First-principles data

Formula	Theory	Remark	Result
amorphous Si35Ge34Te31	r²SCAN+rVV10	a learned potential made the glass	harmonic heat capacity (500 K) 0.324 J/(g K); harmonic heat capacity (600 K) 0.328 J/(g K)
amorphous Ge16Ag13Te71	r²SCAN+rVV10	a learned potential made the glass	harmonic heat capacity (100 K) 0.179 J/(g K); harmonic heat capacity (150 K) 0.196 J/(g K); harmonic heat capacity (200 K) 0.204 J/(g K); harmonic heat capacity (250 K) 0.208 J/(g K); harmonic heat capacity (300 K) 0.210 J/(g K); harmonic heat capacity (400 K) 0.212 J/(g K)